formula, case, method, remark, result
perovskite SrHfO3 with 1 Y_Hf and 1 Ta_Hf substitutions in 8 formula units, "lowest arrangement found, stress-free, space group P-1, pseudocubic axes a ≤ b ≤ c", PBEsol on r²SCAN+rVV10 geometries, not checked against measurements, mean Ta Born charge Z* parallel to a 6.98 e; mean Born charge of tantalum in the b direction 6.93 e; mean Ta Born charge Z* parallel to the c axis 6.66 e; mean Y Born charge Z* parallel to a 4.32 e; mean Born charge of yttrium in the b direction 4.39 e; mean Y Born charge Z* parallel to the c axis 4.39 e
anatase TiO2 supercell of 8 formula units with 1 Be and 2 Ta substituting for Ti, "lowest arrangement found, stress-free, space group P1, the ideal anatase cell's axes a ≤ b", PBEsol on r²SCAN+rVV10 geometries, not checked against measurements, mean Ta Born charge Z* parallel to a 6.26 e; mean Born charge of tantalum in the b direction 6.79 e; mean Ta Born charge Z* parallel to the c axis 6.79 e; mean Ti Born charge Z* parallel to a 6.39 e; mean Born charge of titanium in the b direction 6.55 e; mean Ti Born charge Z* parallel to the c axis 5.27 e
rutile TiO2 supercell (8 formula units) with 1 Al and 1 Ta substituting for Ti atoms, "lowest arrangement found, (001) film at -2% biaxial strain, space group Cm, the ideal rutile cell's axes a ≤ b", PBEsol on r²SCAN+rVV10 geometries, not checked against measurements, mean Ta Born charge Z* parallel to a 7.28 e; mean Born charge of tantalum in the b direction 7.28 e; mean Ta Born charge Z* parallel to the c axis 8.53 e; mean O Born charge Z* parallel to a -3.01 e; mean Born charge of oxygen in the b direction -3.01 e; mean O Born charge Z* parallel to the c axis -3.39 e
perovskite SrTiO3 supercell of 4 formula units with 2 Ti replaced by Ta and 1 Sr removed, "lowest arrangement found, stress-free, space group C2, pseudocubic axes a ≤ b ≤ c", PBEsol on r²SCAN+rVV10 geometries, not checked against measurements; its symmetry isn't settled, mean Ta Born charge Z* parallel to a 8.36 e; mean Born charge of tantalum in the b direction 8.30 e; mean Ta Born charge Z* parallel to the c axis 8.35 e; mean O Born charge Z* parallel to a -3.25 e; mean Born charge of oxygen in the b direction -3.23 e; mean O Born charge Z* parallel to the c axis -3.25 e